DFT results

## gas-phase reaction Si(CH3)3(OCH3) + SiF(OH)(OSiH3)2 → Si(CH3)3(OSiF(OSiH3)2) + CH3OH, second reactant: a molecular model of a silanol beside a fluoride; surface modeled: silica
ωB97X-D3(BJ) results
molar activation entropy from infinitely separated reactants along the singlet reaction path at 1 bar and 298 K: -225.8 J/(mol K)
vibrational zero-point component of Δ‡H on the singlet PES referenced to the separated reactants: 7.2 kJ mol⁻¹